Computed values

At the r2SCAN meta-GGA level, nitrogen in an interstitial position in cubic indium sesquioxide (charge +3, C2 symmetry, atom: the defect's N, with 2 O as neighbours) shows a bond angle O-N-O of 112 degrees.